Computed values

monoclinic Hf5SSe9 [Cm, #8]; PET-MAD-S 1.6+D3(BJ) (machine-learned potential); energy of formation: -1.58 eV per atom
triclinic LiCN4H2O [P-1, #2], two-dimensional structure, 2 layers thick; PBEsol+D3; calculated smallest direct gap: 4.578 eV
CaMoO3 [Pnma], In substituting for Mo, 1 in 8; r²SCAN; lattice constant a: 5.612 Å; lattice constant b: 7.768 Å; lattice constant c: 5.435 Å; mean distance from the doped site to its 6 nearest neighbours: 2.122 Å; change in volume per atom: 0.955 %
tetragonal TiRu5Al4 [P4/mmm, #123], (110)-oriented surface, film thickness 4.2 Å; r²SCAN; density of states within about 0.2 eV of the Fermi level: 1.215 states/eV per atom
TaNi6Zn [P4/mmm], neutral Ni vacancy (next to 8 Ni, 2 Ta and 2 Zn), 32-atom cell; r²SCAN; mean outward shift of the defect site's first shell of neighbours: -0.021 Å; largest shift of a host atom: 0.094 Å
trigonal TaNb2N3 [P-3m1, #164], substitutional zirconium on the niobium site (site 1 of 2), site fraction 1/16; PET-OMat-S (machine-learned potential); substitution energy: -1.42 eV
tetragonal NbMo [P4/nmm, #129], (100)-oriented surface, film thickness 4.5 Å; GGA-PBEsol; calculated band gap: 0.00 eV
triclinic MgMn2P2O8F2 [P1, #1], neutral magnesium on the manganese site (site 1 of 2), 30-atom supercell; DFT-LDA (remark: doubtful); calculated widest gap near the Fermi level: 0.474 eV
monoclinic HfTiSe3Te [Pm, #6], neutral selenium vacancy (site 2 of 3), 24-atom supercell; optB88-vdW; density of states within about 0.4 eV of the Fermi level: 0.523 states/eV per atom
pyrite-type PdN2, substitutional arsenic on the palladium site, site fraction 1/16; HSE; calculated gap between filled and empty levels: 0.000 eV
Ca5ZnIn4 [P4/mmm], (110) surface, 8.0 Å film; GGA-PBEsol (remark: doubtful: the cells may differ in a second way, such as a distortion that only some of them made, so their differences needn't come from the stated change); work function: 3.45 eV
orthorhombic Na2CdBr4 [Cmmm, #65], neutral sodium vacancy, 28-atom supercell; r²SCAN; net spin moment of the cell: 1 μB; largest spin moment on one atom: 0.090 μB